Calculated properties

compound; symmetry; system; functional; complexity factor with 10²⁰ holes per cm³ at 900 K; peak power factor with holes at 900 K for 10 fs [μW/(cm K²)]; peak power factor with holes at 900 K for 10 fs along the best axis [μW/(cm K²)]; ratio of the best axis's peak power factor with holes at 900 K to the worst axis's at that doping; two-signed Seebeck coefficient at 900 K [μV/K]
FeB2; Pnma, no. 62; temperature: 900, doping: 20; r2SCAN; 1.8; 55.0; 69.2; 2.2; 0.0